Simulation summary

crystal	case	functional	remark	result
isolated neutral B–Cs atom pair	screened-to-unscreened ratio of the internuclear potential, for the lowest state found	scalar-relativistic r2SCAN	not checked against measurements	interatomic screening function at 2 Å separation 0.000177; interatomic screening function at 2.2 Å separation -0.000329; interatomic screening function at 2.4 Å separation -0.000645
isolated neutral Mn–Rb atom pair	screened-to-unscreened ratio of the internuclear potential, for the lowest state found	scalar-relativistic r2SCAN	not checked against measurements	interatomic screening function at 2 Å separation 0.000445; interatomic screening function at 2.2 Å separation 0.000287; interatomic screening function at 2.4 Å separation 0.000183; interatomic screening function at 2.6 Å separation 0.000108; interatomic screening function at 2.8 Å separation 5.71e-05; interatomic screening function at 3 Å separation 2.65e-05
isolated neutral Ga–Au atom pair	screened-to-unscreened ratio of the internuclear potential, for the lowest state found	scalar-relativistic r2SCAN	not checked against measurements	interatomic screening function at 0.35 Å separation 0.0842; interatomic screening function at 0.4 Å separation 0.0658; interatomic screening function at 0.45 Å separation 0.0523; interatomic screening function at 0.5 Å separation 0.0417; interatomic screening function at 0.6 Å separation 0.0262; interatomic screening function at 0.7 Å separation 0.0170
isolated neutral Cl–Sr atom pair	screened-to-unscreened ratio of the internuclear potential, for the lowest state found	scalar-relativistic r2SCAN	not checked against measurements	interatomic screening function at 0.2 Å separation 0.253; interatomic screening function at 0.25 Å separation 0.193; interatomic screening function at 0.3 Å separation 0.151; interatomic screening function at 0.35 Å separation 0.122; interatomic screening function at 0.4 Å separation 0.101; interatomic screening function at 0.45 Å separation 0.0823